Computed values

r²SCAN ΔSCF on r²SCAN+rVV10 geometries gives a surface O atom (bonded to 2 Ga, and to Hf of the adsorbate; 0.1 Å below the adsorbate-free surface's top heavy atom) beside the adsorbed product of the step Hf(NMe2)4 → Hf(NMe2)3* + NMe2* on bare β-Ga2O3(010) (coverage 0.73 per nm²) (remark: its lab check passed, but had no case like this; the surface is metastable, as it has a lower form; the product may have lower forms) a core-level O 1s binding energy (from the vacuum level of the adsorbate-free surface, calibrated to one measured line) of 536.81 eV, a core-level O 1s binding-energy shift (relative to the substrate's own line) of 0.47 eV, an initial-state part of the O 1s shift (relative to the substrate's own line) of 0.66 eV and a final-state (screening) part of the O 1s shift (relative to the substrate's own line) of -0.19 eV.
LAK ΔSCF on r²SCAN geometries gives an O atom (bonded to 1 H at 0.99 Å, 1 Ti at 2.04 Å and 2 Hf at 2.25 to 2.51 Å; bonded to the added H; 2.2 Å into the monoclinic HfO2(010) from the electrode's outer plane) at interstitial H (2.1 Å into the monoclinic HfO2(010) from the electrode's outer plane) in a stack of m-phase HfO$_{2}$(010) film between TiN(001) contacts with 7.5 added oxygen atoms per square nanometer (remark: atoms' shifts narrowly missed their lab check; one small model of the interface; the oxide's binding energies are probably too high) a core-level O 1s binding energy (from the Fermi level, calibrated to one measured line) of 531.25 eV.
HSE06 ΔSCF on r²SCAN+rVV10 geometries predicts that an O atom (in C5HF6O2; bonded to C, and to Ti of the surface; one of 2 alike) of reacted hexafluoroacetylacetone (enol) (split into C5HF6O2 (on Ti) and H (on O)) on bare (110) surface of rutile TiO$_{2}$ (at a coverage of 0.87/nm²) (remark: its lab check passed, but had no case like this; other products may be lower) has a core-level O 1s binding energy (from the vacuum level of the adsorbate-free surface, calibrated to one measured line) of 537.78 eV and a core-level O 1s binding-energy shift (relative to the substrate's own line) of 1.64 eV.
r²SCAN ΔSCF on r²SCAN+rVV10 geometries gives a surface O atom (bonded to Zr, and to Si of the adsorbate; 0.4 Å above the adsorbate-free surface's top heavy atom) beside the adsorbed product of the step O-H* + SiH2Cl2 → O-SiH2Cl* + HCl on hydroxylated monoclinic ZrO2(-111), with 4.5 bridging OH per nm² (coverage 0.75 per nm²) (remark: its lab check passed, but had no case like this; the product may have lower forms) a core-level O 1s binding energy (from the vacuum level of the adsorbate-free surface, calibrated to one measured line) of 534.81 eV, a core-level O 1s binding-energy shift (relative to the substrate's own line) of 0.15 eV, an initial-state part of the O 1s shift (relative to the substrate's own line) of -0.46 eV and a final-state (screening) part of the O 1s shift (relative to the substrate's own line) of 0.61 eV.
HSE06 ΔSCF on r²SCAN+rVV10 geometries predicts that a surface O atom (bonded to H and 2 Al, and to In of the adsorbate; 0.1 Å above the adsorbate-free surface's top heavy atom) beside the adsorbed product of the step O-H* + O-InMe2* → (O)2InMe* + CH4 (earlier: InMe3 binds at O-H and loses Me as CH4) on hydroxylated α-Al2O3(0001), with 15.3 bridging OH per nm² (coverage 0.73 per nm²) (remark: its lab check passed, but had no case like this; the product may have lower forms) has a core-level O 1s binding energy (from the vacuum level of the adsorbate-free surface, calibrated to one measured line) of 536.40 eV and a core-level O 1s binding-energy shift (relative to the substrate's own line) of 2.25 eV.
PBEsol ΔSCF on r²SCAN+rVV10 geometries gives a surface O atom (bonded to 2 Hf, and to Al of the adsorbate; 0.2 Å below the adsorbate-free surface's top heavy atom) beside the adsorbed product of the step O-H* + AlMe2Cl → O-AlMeCl* + CH4 on hydroxylated monoclinic HfO2(001), with 7.6 bridging OH per nm² (coverage 0.95 per nm²) (remark: its lab check passed, but had no case like this; the product may have lower forms) a core-level O 1s binding energy (from the vacuum level of the adsorbate-free surface, calibrated to one measured line) of 535.78 eV and a core-level O 1s binding-energy shift (relative to the substrate's own line) of 0.38 eV.
HSE06 ΔSCF on r²SCAN+rVV10 geometries predicts that a surface O atom (bonded to H and Zn, and to Al of the adsorbate; donating an H bond to O; level with the adsorbate-free surface's top heavy atom) beside the adsorbed product of the step O-H* + AlMe3 → O-AlMe2* + CH4 on hydroxylated w-ZnO(10$\bar{1}$0), 3.0 OH_t + 3.0 OH_b + 3.0 H$_{2}$O per nm² (at a coverage of 0.75/nm²) (remark: its lab check passed, but had no case like this; the product may have lower forms) has a core-level O 1s binding energy (from the vacuum level of the adsorbate-free surface, calibrated to one measured line) of 536.13 eV and a core-level O 1s binding-energy shift (relative to the substrate's own line) of 1.18 eV.
r²SCAN ΔSCF on r²SCAN+rVV10 geometries gives an O atom (in C4H12NO3Si; bonded to 2 O) of the adsorbed product of the step O-SiMe2(NMe2)* + O3 → O-SiMe(NMe2)(OOOMe)* (earlier: SiMe2(NMe2)2 binds at O-H and loses NMe2 as HNMe2) on OH-terminated α-cristobalite SiO$_{2}$(101) bearing 4.9 single Si–OH groups per square nanometer (at a coverage of 0.61/nm²) (remark: its lab check passed, but had no case like this; the product may have lower forms; less sure, as electrons probably drifted into a level that the hole pulls down) a core-level O 1s binding energy (from the vacuum level of the adsorbate-free surface, calibrated to one measured line) of 539.98 eV, a core-level O 1s binding-energy shift (relative to the substrate's own line) of 2.01 eV and a final-state (screening) part of the O 1s shift (relative to the substrate's own line) of -0.76 eV.
PBEsol ΔSCF on r²SCAN+rVV10 geometries gives an O atom (bonded to C) of intact adsorbed CO2 on clean, dimerized Si$_{0.5}$Ge$_{0.5}$(100) with p(2x2) dimer buckling (at a coverage of 0.82/nm²) (remark: one random arrangement of the alloy; less sure, as electrons probably drifted into a level that the hole pulls down) a core-level O 1s binding energy (from the vacuum level of the adsorbate-free surface, calibrated to one measured line) of 536.13 eV.
PBEsol ΔSCF on r²SCAN+rVV10 geometries gives an O atom (in C4O4W; bonded to C, and to Co of the surface) of the adsorbed product of the step W(CO)5* → W(CO)4* + CO* (earlier: W(CO)6 dissociates at its bond to CO) on bare Co(0001) (coverage 1.19 per nm²) (remark: its lab check passed, but had no case like this; the product may have lower forms) a core-level O 1s binding energy (from the Fermi level, calibrated to one measured line) of 531.13 eV.